Simulation summary

hybrid DFT (HSE06) predicts that the (11-20) facet of ordered In0.25Al0.75As0.75Sb0.25 in R3m, #160 (4.2 Å thick) has a CBM depth below vacuum of 3.5 eV.
TM predicts that CuScBaSe3 in P21/m, #11 has a theoretical VBM–CBM gap of 0.5 eV.
r2SCAN+D3(BJ) gives PbLa2I2 in P-3m1, #164 an E_form of -1.5 eV per atom.
mBEEF predicts that the (1 0 0) facet of ScCaSb in I4/mmm, #139 (8.9 Å thick) has a theoretical VBM–CBM gap of 0.0 eV.
r2SCAN+SOC gives Zn3AlAu2Sc3 in Cm, #8 (remark: doubtful: the cell and its end members may not have kept one structure) a formation energy referenced to the C2/m phases of Sc3Au2Zn4 and Sc3Au2Al4 of -12.59 meV atom⁻¹.
PBEsol+DMFT predicts that FeMgLiO3 in C2, #5 has a long-time d-shell moment in the paramagnet (maximum over sites) of 4.703 μB and a largest equal-time local magnetic moment of any d shell of 4.730 μB.
hybrid DFT (HSE06) gives the (11-20) surface of K4ZnSb2 in R-3m (14.8 Å film) a theoretical smallest direct gap of 1.009 eV.
MVS gives the point defect Eu_La in TaLaBa2O6 in R-3, #148 (1-in-4 replacement) a net magnetic moment of the simulation cell (spin only) of 6 μB and a largest on-site spin moment of 5.914 μB.
DFT (PBEsol) gives the neutral point defect V_Pd in Au2PdCr in P4/mmm, #123 (supercell size: 32 atoms) a mean radial displacement of the defect's first coordination shell (positive outward) of -0.026 Å and a largest displacement of a host atom of 0.036 Å.
BEEF-vdW gives a sheet of PbBi2S4 in R-3m (1 layer) a cleaving energy of 0.2 J/m^2.
DFT (PBEsol) predicts that Sn2Sr3GeF18 in Immm, #71 has an atomic volume of 20 Å3/atom.
hybrid DFT (HSE06) gives a neutral Se-on-Hg antisite in HgGaAlS3Se in P1 (35-atom cell, from the pure elements) (remark: doubtful: it includes the strain energy of another functional's geometry) an E_form of 2.2 eV.